Simulation summary

the reaction Cu(acac)2* → Cu(acac)* + acac* on Al-terminated θ-CuAl2(001) precovered with 15.9 Al per nm² (1.83 nm² cell, acac: acetylacetonate) was studied in RPBE//rev-vdW-DF2 (remark: the saddle is mainly another motion than the bond's breaking), where its apparent activation energy relative to the gas-phase reactant equals -2.55 eV.